DFT results

PET-OMATPES, in a cluster expansion on structures that the potential relaxed and DFT didn't gives ZrMn3Rh4Ga2 (R-3m) (pair: Ga Mn) (remark: not scaled to DFT) an E_ord (MLIP-CE, scaled to DFT) of 36 meV/atom.